DFT results

Compound, Space group, Case, Method, Remark, Result
W2NbZrGe2, P4mm, -, r²SCAN, -, energy of formation -0.31 eV/atom
Li2KF3, Immm, -, r²SCAN, without LO-TO splitting, top optical phonon 490 cm-1
In3P2As, P-3m1, "[0001] axis strained by +1%, remaining dimensions unchanged", GFN1-xTB (tight binding), -, "energy relative to the unstrained cell 0.858 meV/atom; uniaxial stress, positive in tension 1.236 GPa"
HgRbTlTe, F-43m, -, PBEsol, -, theoretical smallest direct gap 1.208 eV
BeSiAs2, Pna21, -, r²SCAN, -, hole mass (harmonic mean over directions) 0.293 m_e
Cu5Ag, P4/mmm, -, r2SCAN+D3(BJ), -, theoretical band gap 0.00 eV
CdPb2S2Se, Cm, -, mBEEF, -, hole mass (harmonic mean over directions) 0.766 m_e
NbZrC, P3m1, -, LDA, -, density of states within about 0.2 eV of the Fermi level 0.909 states/eV per atom; mean Fermi velocity 2.963 10⁵ m/s
LiRb3I8, Cm, -, PET-OMAD-S (machine-learned potential), -, lowest optical phonon at the zone centre (negative if imaginary) -106.5 cm⁻¹
yttrium oxytelluride, I4/mmm, +1.6% biaxial strain parallel to (110), r²SCAN, -, theoretical smallest direct gap 2.646 eV
AlGaIn2N4, P-42m, -1% biaxial strain parallel to (001), PBEsol on HSE06 bands with spin–orbit coupling, -, "electron mobility at 300 K (mean over directions) 1421 cm²/(V s); electron mobility at 300 K (in the strained plane, on average) 1448 cm²/(V s); electron mobility at 300 K (normal to the strained plane) 1368 cm²/(V s); hole mobility at 300 K (mean over directions) 63.29 cm²/(V s); hole mobility at 300 K (in the strained plane, on average) 65.81 cm²/(V s); hole mobility at 300 K (normal to the strained plane) 58.27 cm²/(V s)"
Mo3S4SeTe, Cm, at 4 GPa, r2SCAN+D3(BJ), -, longest distance from Mo to its first shell of neighbours 2.691 Å; change in volume -6.942 %
VNb2Ti2N5, P3m1, -, HSE06, -, theoretical band gap 0.00 eV
RhMo2, I4/mmm, -, PBEsol, -, resistivity from phonons at 300 K (in the basal plane) 7.975 μΩ cm; resistivity from phonons at 300 K (along c) 11.65 μΩ cm; electron-phonon coupling constant λ 0.337; electrons' mean free path at 300 K 11.30 nm
TlHSe, Pm, -, LDA, doubtful: the gap is so narrow that the bands may be inverted, mean electron mass 0.35 m_e
AlCuRuPt, P42/mmc, -, r²SCAN, -, theoretical band gap 0.00 eV
Fr2MnI4Cl2, I4/mmm, -, LAK, -, net moment 0.34 μB/atom
Zn2MgSSe2, P3m1, -, r²SCAN, -, theoretical smallest direct gap 1.014 eV
ZnPt2Ni, P4/mmm, in the NiCu2Zn lattice, LAK, -, density of states within about 0.2 eV of the Fermi level 0.523 states/eV per atom; spin polarisation near the Fermi level -26.50 %; largest spin moment on one atom 0.688 μB
CdMgSi2Sb4, I-4, -, HSE06, -, theoretical band gap 1.24 eV
IrRuSrAs2, I-4m2, in the BaRuIrAs2 lattice, r2SCAN+SOC, -, density of states within about 0.2 eV of the Fermi level 0.376 states/eV per atom
Mg4HgO5, I4/m, -, mBEEF, -, volume 10.5 Å³/atom
SnAuAg, F-43m, -, PBEsol, -, density of states within about 0.2 eV of the Fermi level 0.369 states/eV per atom; mean Fermi velocity 11.12 10⁵ m/s; shear modulus (Hill average) 6.79 GPa; Young's modulus (Hill average) 19.87 GPa; elastic constant C11 95.30 GPa; elastic constant C12 87.27 GPa
mercury(II) hexafluorosilicate, R-3, in the HgGeF6 lattice, HSE06, -, theoretical smallest direct gap 5.482 eV